DFT results

formula, symmetry, system, functional, remark, result
"SiO2(101) (α-cristobalite, single SiOH: 4.9 nm⁻²)", -, "C atom (in C8H19HfN2; bonded to 3 H and C; one of 4 alike) of the adsorbed product of the step O-Hf(NEt2)3* → O-Hf(NEt2)(NEtCHMe)* + HNEt2 (earlier: Hf(NEt2)4 binds at O-H and loses NEt2 as HNEt2), adsorbed at a surface density of 0.61 × 10¹⁴ per cm²", r2SCAN on r2SCAN+rVV10 geometries, the product may have lower forms, "ground-state Bader charge of C -0.01 e; final-state partial charge on C from Bader analysis, including the charge of the core hole -1.12 e; ΔN_Bader of the adsorbate (core-hole state minus ground state, overestimates charge transfer) 0.07; range of initial-state C 1s core-level shifts among like atoms (max − min) 0.56 eV"
interstitial H in amorphous In-Sn oxide (In:Sn = 9:1), -, "charge -1, with H bonded to Sn at 1.72 Å, and 2.30 Å from the nearest O", DFT (r2SCAN), a learned potential made the glass; this method's wavenumbers just missed their lab check, top harmonic frequency among the H vibrations 1884 cm-1; Bader charge on H -0.36 e
α-gallium sesquioxide, R-3c, "interstitial Co atom (Co_i), at the chemical-potential limit giving the lowest formation energy, Δμ(Co) = 0 eV (elemental reference)", r2SCAN with HSE06 band edges, a lower state may be missing; an unsure finite-size correction; not checked against measurements, formation energy in the +4 charge state with the Fermi level at the valence band maximum -6.49 eV; formation energy in the +3 charge state with the Fermi level at the valence band maximum -6.14 eV; midgap formation energy 0.81 eV
gas-phase dissociation Nb(NMe2)5 → Nb(NMe2)4 + NMe2, -, -, r2SCAN-D4//ωB97X-D3(BJ), not checked against measurements, "bond strength (BDE, 0 K) 2.12 eV"
transition state for H2O + cyclo[CH2SiH2CH2SiH2] → CH3SiH2CH2SiH2OH in the gas phase, -, singlet path; second reactant: a molecular model of a carbosilane ring of two Si; surface modeled: a low-k organosilicate, ωB97X-D3(BJ), -, forming Si–O bond length 1.90 Å; Mayer bond order between the bond-forming Si and O atoms 0.60
alpha-Al2O3, R-3c, "Cr on Al's site, net spin 1 μB at charge +2 and 2 μB at charge +1", DFT (r2SCAN), this method missed its lab check, double donor level (+2/+1) above E_v 0.02 eV; double donor level (+2/+1) below E_c 7.13 eV
aqueous cleavage of the In-O bond of [In(OH)3-OSi(OH)3]⁻ (a cluster model of a silicate of In) by acid hydrolysis with H3O⁺, -, "1 M etchant, +3 explicit H2O, hydrolytic cleavage", B3LYP-D4/C-PCM, "this method missed its lab check; the metal has fewer neighbors than in many solids, so may react far more easily than its film; the metal may hold too few waters; ωB97M-V's barriers on metals are below measured ones; forms with a further bridge, which can be much lower, were left out", Gibbs free energy increase at 25 °C between the two points that define the ωB97M-V barrier 34.2 kJ/mol
the aqueous cleavage of the Si-Ge bond of SiH2(OH)-Ge(GeH3)3 (a cluster model of SiGe) by HF, -, "3 further explicit waters, etchant at 1 mol/L, associative path", B3LYP-D4/C-PCM, this method missed its lab check; ωB97M-V's barriers for Ge and SiGe are far above those from measured etch rates, Gibbs free energy increase at 25 °C between the two points that define the ωB97M-V barrier 67.3 kJ/mol
alpha-quartz germanium(IV) oxide, P3121, "F on the O site (FO), charge 0, spin 1/2, about C1 symmetry, nucleus: F with 1 Ge at 1.74 Å, part of the defect, 2.49 Å from the atom with the most spin", hybrid DFT (HSE06), this charge is never the stable one; in a test radical the isotropic part was over 25% off the all-electron value, ¹⁹F principal hyperfine coupling constant (smallest in magnitude) 607 MHz; middle-magnitude ¹⁹F HFC tensor principal component 608 MHz; ¹⁹F principal hyperfine coupling constant (largest in magnitude) 935 MHz; core-polarisation correction to a_iso(¹⁹F) -62.2 MHz
gas-phase reaction Si(nPr)(OMe)3 → SiH(nPr)(OMe)2 + HCHO, -, -, transition-state theory on CCSD(T)//PBE0-D3(BJ), not checked against measurements, base-10 logarithm of the high-pressure limiting rate constant (in s⁻¹) at 200 °C -22.3; base-10 logarithm of the high-pressure limiting rate constant (in s⁻¹) at 300 °C -16.1; base-10 logarithm of the high-pressure limiting rate constant (in s⁻¹) at 400 °C -11.8
the transition state in the aqueous cleavage of the Si-Si bond of Si(SiH3)2(OH)-SiH3 (a cluster model of silicon) by acid hydrolysis with H3O⁺, -, "3 further explicit waters, etchant at 1 mol/L, direct path with no adduct; at this point: Si-O forms, Si-Si breaks and 3 H transfers", ωB97M-V/SMD//B3LYP-D4, -, Si–Si(leaving group) Wiberg bond index 0.08; net atomic charge of the silicon centre from intrinsic atomic orbitals 1.01 e; charge of the departing Si atom in the intrinsic atomic orbital basis -0.25 e; Wiberg bond order of the Si–O bond being formed 0.71
cleavage of the germanium–hydrogen bond by aqueous F⁻ in germanium modeled as a GeH(GeH3)2–H cluster, -, "direct mechanism with no adduct intermediate, 3 additional explicit waters, etchant concentration 1 mol/L", PBE0-D3(BJ)/SMD//B3LYP-D4, this method missed its lab check; ωB97M-V's barriers for Ge and SiGe are far above those from measured etch rates, activation free energy at 25 °C (largest rise from the reactants or any earlier minimum) 166.8 kJ/mol; lg(k/s⁻¹) per bond from Eyring theory at 25 °C and c(etchant) = 1 mol/L -16.4
gaseous SnH2(CF3), -, name: dihydrido(trifluoromethyl)tin, binary-encounter-Bethe (BEB) theory on Hartree-Fock orbitals with an ωB97M-V threshold, not checked against measurements, total electron impact ionisation cross-section at 70 eV 8.22 Å²; total electron impact ionisation cross-section at 100 eV 8.32 Å²; total electron impact ionisation cross-section at 200 eV 7.07 Å²; total electron impact ionisation cross-section at 500 eV 4.43 Å²; total electron impact ionisation cross-section at 1000 eV 2.77 Å²
the gas-phase oxidative addition Ir(C2H4)Cp + H2 → IrH2(C2H4)Cp, -, -, r2SCAN-D4//ωB97X-D3(BJ), the same calculation in ωB97M-V missed its lab check on transition metals' reaction enthalpies, 298 K reaction enthalpy -186.1 kJ/mol
fluorine-terminated m-HfO2(-111) with a F surface density of 18.3 nm⁻², -, "ligand transfer F* + SiHCl(CH3)2 → Cl* + SiHF(CH3)2, which hands Cl to a top Hf atom (originally bonded to 5 F and 3 O), cell area 1.31 nm²", transition-state theory on RPBE//r2SCAN+rVV10, "r2SCAN+rVV10 missed its lab check on barriers; a lower path may exist; the starting site has a lower form; the surface is metastable, as it has a lower form", "log10(rate/s⁻¹) per free site, from the gas at 1 Torr and 150 °C -26.5; log10(rate/s⁻¹) per free site, from the gas at 1 Torr and 250 °C -21.4; log10(rate/s⁻¹) per free site, from the gas at 1 Torr and 350 °C -17.8"
bcc Mo(110) / 7.1 N atoms per nm² / bcc W(110) junction, -, "bottom-up layer order, up to 0.3% applied strain, close-packed rows parallel", r2SCAN + Landauer transport, this method missed its lab check on sharp joins of pure metals; an idealized interface, RA product 1.06 fΩ m²; average reflection probability R for electrons incident from the lower Mo side 59.0 %; average probability that an electron coming from the upper W is reflected 41.3 %; Landauer G/A 0.4736 ×10¹⁵ S/m²
gas-phase dissociative ionization e⁻ + BH2(NEt2) → BH(NEt2) + H⁺ + 2 e⁻, -, -, r2SCAN-D4//ωB97X-D3(BJ), not checked against measurements, thermochemical threshold at 0 K 17.90 eV
the reaction SiH2OC(CF3)(CHC(CF3)(O))* → SiHOC(CF3)(CHC(CF3)(O))* + H* on Cu(111), -, -, RPBE//rev-vdW-DF2, not checked against measurements, reaction energy at infinite separation of the adsorbed species 0.93 eV
deposition of iridium on Ir(111) by thermal ALD cycles of IrF6/AlH3(N(CH3)3), -, "doses: 10 Pa for 2 s then 100 Pa for 10 s, with 5 s purges", a mean-field microkinetic model on optB88-vdW//rev-vdW-DF2 (worse than guessing on published processes), "this model missed its lab check; no growth of Ir, with solid C favoured; that may be false, as this functional puts deposition too far uphill; the co-reactant alone keeps depositing its own metal; the outcome rests on a by-product's vapour pressure, which is very unsure", net per-cycle Ir growth at 400 °C 0.00 atoms/nm²
wurtzite AlN with 8.33% Ca and 8.33% Zr on the cation sublattice, -, "(0001) film, 0% biaxial strain, one Al40Ca4Zr4N48 SQS, single-domain", r2SCAN+rVV10, not checked against measurements, e33 1.73 C m⁻²; e31 -0.65 C m⁻²; e15 -0.36 C m⁻²; effective e31 of a clamped film -1.36 C m⁻²
SnO2 (P42/mnm) with H on 1.56% of the O sites (8.6×10²⁰ cm⁻³), -, "periodic array of neutral dopants, at the undoped r2SCAN lattice, no spin-orbit coupling", DFT (r2SCAN), not checked against measurements, E_F − E_CBM of the pure host at equal electron concentration with a homogeneous compensating background charge 1.117 eV
BaAu5, P6/mmm, at the r2SCAN equilibrium geometry, LAK + Boltzmann transport with a constant mean free path, the same calculation in r2SCAN missed its lab check; a component's sign depends on the scattering that is assumed; so anisotropic that a polycrystal's value can lie far from the mean, "weak-field ordinary Hall coefficient at 295 K with the magnetic field along the a axis -0.711 ×10⁻¹⁰ m³/C; R_H (ordinary, B → 0, B ∥ c, T = 295 K, negative if electron-like) -4.48 ×10⁻¹⁰ m³/C; ordinary R_H at 295 K (low-field limit, directional average, negative if electron-like) -1.97 ×10⁻¹⁰ m³/C"
Ga-Zn-O in the amorphous phase (Ga:Zn at. ratio 1:2), -, "Ga atom (bonded to 4 O and 1 H; to 5 O without the defect; 1.85 Å from the defect) at an O vacancy holding two H (charge +2; as one H on metal and a hydroxyl; the missing O was bonded to 1 Ga and 3 Zn; nearest metals Ga at 1.9 Å, Zn at 1.9 Å, Zn at 2.1 Å, Zn at 2.8 Å and Zn at 3.3 Å)", LAK on r2SCAN geometries, such values missed their lab check; a learned potential made the glass, gallium-71 quadrupolar coupling C_Q 14.3 MHz
the aqueous cleavage of the Ga-N bond of GaCl2(H2O)-NH2 (a cluster model of GaN) by HF, -, "3 further explicit waters, etchant at 1 mol/L, a path on which the metal first binds the new group", ωB97M-V/SMD//B3LYP-D4, this method missed its lab check; includes the metal's uptake of water; the metal may hold too few waters, "electronic energy change on forming the reactant complex from the isolated reactants -36.6 kJ/mol; electronic energy of the first transition state (Ga–F bond formation with hydrogen transfer) with respect to the isolated reactants -22.9 kJ/mol; electronic energy change from separated reactants to the intermediate in which the metal has gained a ligand other than water and the bond is still intact -52.9 kJ/mol; E_elec(TS2, Ga–N breaking and H transfer) − E_elec(separated reactants) -5.4 kJ/mol; ΔE_elec of the product complex vs. separated reactants -67.9 kJ/mol"
wurtzite GaN with Sr on 12.5% of the cation sites and Hf on 12.5% of the cation sites, -, "stress-free, one quasi-random Ga36Sr6Hf6N48 cell", DFT (PBEsol), the same calculation in HSE06 missed its lab check, calculated bandgap (counting any defect levels) 0.81 eV
amorphous oxide with a metal composition of In:Ga:Zn = 2:2:1, -, "Ga atom (bonded to 4 O; to 5 O without the defect; 3.77 Å from the defect) at interstitial H (charge +1; as a hydroxyl; nearest metals In at 2.4 Å, In at 2.6 Å, Ga at 2.7 Å, In at 3.1 Å and In at 3.3 Å)", LAK on r2SCAN geometries, such values missed their lab check; a learned potential made the glass; includes a lasting rearrangement of the glass, gallium-71 quadrupolar coupling C_Q -17.6 MHz
an isolated pair of neutral Pd and Hf atoms, -, "lowest electronic state found, relative to the separate atoms", scalar-relativistic r2SCAN, "not checked against measurements; lacks spin-orbit coupling, which matters here", interatomic potential energy U(r) at r = 1.1 Å 135.7 eV; interatomic potential energy U(r) at r = 1.2 Å 82.93 eV; interatomic potential energy U(r) at r = 1.3 Å 50.35 eV; interatomic potential energy U(r) at r = 1.4 Å 29.69 eV; interatomic potential energy U(r) at r = 1.5 Å 16.64 eV; interatomic potential energy U(r) at r = 1.6 Å 8.463 eV
gaseous Ru(O2CH)3, -, name: tris(formato)ruthenium, ωB97X-D3(BJ), -, centre-to-ligand Ru–O distance 2.069 Å; min ∠O-Ru-O 63 deg; largest O–Ru–O bond angle 167 deg
4-atom Co cluster on bare β-Si3N4(0001), -, no reaction with the surface, rev-vdW-DF2, "the same calculation in r2SCAN+rVV10 missed its lab check; an atom lies within the surface; the surface is metastable, as it has a lower form", energy of the heaped or upright form less the flat-lying form 0.39 eV
single gas-phase pair of neutral Rh and Pd atoms, -, "lowest-energy state found, classical scattering from the repulsive branch, as a function of c.m. collision energy", scalar-relativistic MP2, "not checked against measurements; less sure, as one determinant describes the pair poorly", diffusion cross section at 100 eV 4.72 Å²; diffusion cross section at 300 eV 3.10 Å²; diffusion cross section at 1000 eV 1.82 Å²; diffusion cross section at 3000 eV 1.01 Å²
aluminium arsenide, F-43m, "P_As at the (110) APB, translated along the interface relative to the ideal geometry, total charge 0", PBEsol on r2SCAN geometries, not checked against measurements; the reference site may not be converged, "E_seg at the site nearest the fault plane, negative for binding 0.062 eV; minimum segregation energy among sites near the fault, negative if attractive -0.032 eV"
single gas-phase pair of neutral F and Ti atoms, -, "ΔE = E_pair − ΣE_atom, lowest electronic state identified", scalar-relativistic PBE0, not checked against measurements, interatomic potential energy U(r) at r = 0.125 Å 9886.5 eV; interatomic potential energy U(r) at r = 0.15 Å 7221.7 eV; interatomic potential energy U(r) at r = 0.2 Å 4164.6 eV; interatomic potential energy U(r) at r = 0.25 Å 2591.3 eV; interatomic potential energy U(r) at r = 0.3 Å 1721.3 eV; interatomic potential energy U(r) at r = 0.35 Å 1208.8 eV